Simulation summary

Formula, Symmetry, Theory, Remark, Result, lab value
LiO2Cl, Cmcm, DFT (r2SCAN), -, theoretical density 2.196 g/cm³; average nearest-neighbor distance ⟨dNN⟩ 1.676 Å; unit-cell parameter a 5.182 Å; cell length b 7.151 Å; lattice parameter c 6.072 Å; mean bond length between the Li site and its 8 nearest neighbours 2.536 Å, -
tetragonal ZnMg₄S₅, I4̄m2, DFT (r2SCAN), -, theoretical density 2.433 g/cm³; average nearest-neighbor distance ⟨dNN⟩ 2.420 Å; unit-cell parameter a 3.959 Å; lattice parameter c 28.12 Å; mean bond length between the Mg site and its 4 nearest neighbours 2.445 Å, -
monoclinic Cu₂La₂Mg₂Si₃Ge, C2, DFT (r2SCAN), -, theoretical density 5.245 g/cm³; average nearest-neighbor distance ⟨dNN⟩ 2.633 Å; unit-cell parameter a 6.022 Å; cell length b 10.67 Å; lattice parameter c 6.015 Å; β (conventional cell) 90.51 deg, -
monoclinic GaAl₂Pd₃O₆, C2/m, DFT (r2SCAN), -, theoretical density 6.996 g/cm³; average nearest-neighbor distance ⟨dNN⟩ 1.936 Å; unit-cell parameter a 4.959 Å; cell length b 8.590 Å; lattice parameter c 6.230 Å; β (conventional cell) 105.4 deg, -
MnAu5, Cmmm, DFT (r2SCAN), -, theoretical density 16.72 g/cm³; average nearest-neighbor distance ⟨dNN⟩ 2.865 Å; unit-cell parameter a 4.092 Å; cell length b 12.41 Å; lattice parameter c 4.064 Å; mean bond length between the Au site and its 12 nearest neighbours 2.903 Å, -
tetragonal Zn₆CdHgSe₈, P4̄2m, hybrid DFT (HSE06), -, theoretical density 5.646 g/cm³; average nearest-neighbor distance ⟨dNN⟩ 2.501 Å; unit-cell parameter a 5.815 Å; lattice parameter c 11.63 Å; mean bond length between the Hg site and its 4 nearest neighbours 2.639 Å, -
cubic AuBa₄, Pm3̄m, DFT (r2SCAN), -, theoretical density 4.374 g/cm³; average nearest-neighbor distance ⟨dNN⟩ 3.556 Å; unit-cell parameter a 6.568 Å; mean bond length between the Au site and its 6 nearest neighbours 3.284 Å, -
trigonal W₂PtCoP₄, P3̄m1, DFT (r2SCAN), -, theoretical density 11.01 g/cm³; average nearest-neighbor distance ⟨dNN⟩ 2.384 Å; unit-cell parameter a 3.362 Å; lattice parameter c 11.49 Å; mean bond length between the Pt site and its 6 nearest neighbours 2.462 Å, -
rhombohedral MgCaLi₂Br₆, R3, DFT (r2SCAN), -, theoretical density 3.546 g/cm³; average nearest-neighbor distance ⟨dNN⟩ 2.685 Å; unit-cell parameter a 6.894 Å; lattice parameter c 19.04 Å; mean Br–neighbor distance (4 nearest neighbors) 2.781 Å, -
Ga5P4Sb, Cm, DFT (r2SCAN), -, theoretical density 4.537 g/cm³; average nearest-neighbor distance ⟨dNN⟩ 2.384 Å; unit-cell parameter a 13.08 Å; cell length b 3.950 Å; lattice parameter c 9.671 Å; β (conventional cell) 119.5 deg, -
tetragonal RhWV₂, P4/mmm, DFT (r2SCAN), -, theoretical density 11.51 g/cm³; average nearest-neighbor distance ⟨dNN⟩ 2.620 Å; unit-cell parameter a 3.041 Å; lattice parameter c 6.061 Å; mean bond length between the V site and its 8 nearest neighbours 2.631 Å, -
orthorhombic Ti₂HfGeO₈, Cmmm, DFT (r2SCAN), -, theoretical density 6.167 g/cm³; average nearest-neighbor distance ⟨dNN⟩ 1.940 Å; unit-cell parameter a 6.484 Å; cell length b 6.542 Å; lattice parameter c 6.028 Å; mean bond length between the Ti site and its 6 nearest neighbours 1.969 Å, -
W2NiB2, Immm, DFT (PBEsol), -, theoretical density 14.63 g/cm³; average nearest-neighbor distance ⟨dNN⟩ 2.086 Å; unit-cell parameter a 3.183 Å; cell length b 4.535 Å; lattice parameter c 7.046 Å; mean bond length between the Ni site and its 4 nearest neighbours 2.081 Å, -
tetragonal ZnMnSe₂, P4̄m2, rVV10, not the ground state, theoretical density 4.891 g/cm³; average nearest-neighbor distance ⟨dNN⟩ 2.575 Å; unit-cell parameter a 4.229 Å; lattice parameter c 5.281 Å; mean bond length between the Zn site and its 8 nearest neighbours 2.783 Å, "Zn0.5Mn0.5Se (alloy, wurtzite, P63mc): density 4.7869 g/cm³ (X-ray density, X-ray diffraction)"
Sn4ZrS5Se5, P3m1, r2SCAN+D3(BJ), -, theoretical density 5.066 g/cm³; average nearest-neighbor distance ⟨dNN⟩ 2.627 Å; unit-cell parameter a 3.739 Å; lattice parameter c 30.35 Å; mean bond length between the Sn site and its 6 nearest neighbours 2.640 Å, -
monoclinic InBr₂I, C2/m, r2SCAN+rVV10, -, theoretical density 4.778 g/cm³; average nearest-neighbor distance ⟨dNN⟩ 2.861 Å; unit-cell parameter a 10.23 Å; cell length b 4.801 Å; lattice parameter c 5.727 Å; β (conventional cell) 97.41 deg, -
tetragonal Cu₂AgPTe₄, I4̄2m, DFT (r2SCAN), -, theoretical density 5.957 g/cm³; average nearest-neighbor distance ⟨dNN⟩ 2.573 Å; unit-cell parameter a 6.143 Å; lattice parameter c 11.47 Å; mean bond length between the P site and its 4 nearest neighbours 2.540 Å, -
orthorhombic Rh₅W₃, Amm2, DFT (r2SCAN), -, theoretical density 15.42 g/cm³; average nearest-neighbor distance ⟨dNN⟩ 2.696 Å; unit-cell parameter a 4.390 Å; cell length b 5.465 Å; lattice parameter c 9.568 Å; mean bond length between the W site and its 12 nearest neighbours 2.730 Å, -
trigonal Pb₄Ge₃Sn, P3m1, DFT (r2SCAN), -, theoretical density 7.215 g/cm³; average nearest-neighbor distance ⟨dNN⟩ 2.725 Å; unit-cell parameter a 4.502 Å; lattice parameter c 15.28 Å; mean bond length between the Pb site and its 4 nearest neighbours 2.881 Å, -
orthorhombic VHfCSi, Pmn2₁, DFT (PBEsol), -, theoretical density 8.444 g/cm³; average nearest-neighbor distance ⟨dNN⟩ 2.172 Å; unit-cell parameter a 2.977 Å; cell length b 6.789 Å; lattice parameter c 5.245 Å; mean bond length between the V site and its 6 nearest neighbours 2.304 Å, -
rhombohedral Sn₅Mg, R32, DFT (PBEsol), -, theoretical density 6.744 g/cm³; average nearest-neighbor distance ⟨dNN⟩ 3.269 Å; unit-cell parameter a 5.681 Å; lattice parameter c 16.33 Å; mean bond length between the Sn site and its 12 nearest neighbours 3.299 Å, -
monoclinic NbZrSe₄, P2/m, rVV10, -, theoretical density 5.727 g/cm³; average nearest-neighbor distance ⟨dNN⟩ 2.663 Å; unit-cell parameter a 6.220 Å; cell length b 3.661 Å; lattice parameter c 6.367 Å; β (conventional cell) 90.07 deg, -
orthorhombic Zn₃HgSe₄, Amm2, DFT (r2SCAN), -, theoretical density 6.082 g/cm³; average nearest-neighbor distance ⟨dNN⟩ 2.480 Å; unit-cell parameter a 4.084 Å; cell length b 8.199 Å; lattice parameter c 11.62 Å; mean bond length between the Se site and its 4 nearest neighbours 2.512 Å, -
monoclinic WNiS₄, P2/c, DFT (r2SCAN), -, theoretical density 6.183 g/cm³; average nearest-neighbor distance ⟨dNN⟩ 2.298 Å; unit-cell parameter a 5.153 Å; cell length b 6.644 Å; lattice parameter c 5.819 Å; β (conventional cell) 91.33 deg, -
cubic Pb₃As₄, P4̄3m, DFT (r2SCAN), -, theoretical density 7.180 g/cm³; average nearest-neighbor distance ⟨dNN⟩ 2.745 Å; unit-cell parameter a 5.973 Å; mean bond length between the Pb site and its 4 nearest neighbours 2.745 Å, -
monoclinic Al₂Zn₄Ag, C2/m, DFT (PBEsol), -, theoretical density 6.406 g/cm³; average nearest-neighbor distance ⟨dNN⟩ 2.601 Å; unit-cell parameter a 8.226 Å; cell length b 6.594 Å; lattice parameter c 5.044 Å; β (conventional cell) 126.7 deg, -
rhombohedral Sc₂SeP, R3̄m, DFT (r2SCAN), -, theoretical density 4.231 g/cm³; average nearest-neighbor distance ⟨dNN⟩ 2.655 Å; unit-cell parameter a 3.790 Å; lattice parameter c 18.91 Å; mean bond length between the P site and its 6 nearest neighbours 2.611 Å, -
tetragonal Pt₂RhTi₃, P4/mmm, DFT (PBEsol), -, theoretical density 11.90 g/cm³; average nearest-neighbor distance ⟨dNN⟩ 2.711 Å; unit-cell parameter a 2.822 Å; lattice parameter c 11.16 Å; mean bond length between the Ti site and its 12 nearest neighbours 2.759 Å, -
tetragonal SnAlRe, P4/nmm, DFT (PBEsol), -, theoretical density 11.15 g/cm³; average nearest-neighbor distance ⟨dNN⟩ 2.699 Å; unit-cell parameter a 3.365 Å; lattice parameter c 8.730 Å; mean bond length between the Sn site and its 10 nearest neighbours 2.926 Å, -
As2OSe2, P21, r2SCAN+D3(BJ), -, theoretical density 4.891 g/cm³; average nearest-neighbor distance ⟨dNN⟩ 2.154 Å; unit-cell parameter a 5.615 Å; cell length b 4.394 Å; lattice parameter c 9.053 Å; β (conventional cell) 100.2 deg, -
triclinic Mo₁₀TiTa, P1̄, DFT (r2SCAN), -, theoretical density 10.41 g/cm³; average nearest-neighbor distance ⟨dNN⟩ 2.714 Å; unit-cell parameter a 5.244 Å; cell length b 5.246 Å; lattice parameter c 7.055 Å; mean Ti–neighbor distance (8 nearest neighbors) 2.747 Å, -
orthorhombic Pt₂Ti, Immm, DFT (r2SCAN), -, theoretical density 15.91 g/cm³; average nearest-neighbor distance ⟨dNN⟩ 2.722 Å; unit-cell parameter a 2.838 Å; cell length b 3.737 Å; lattice parameter c 8.624 Å; mean bond length between the Ti site and its 12 nearest neighbours 2.776 Å, -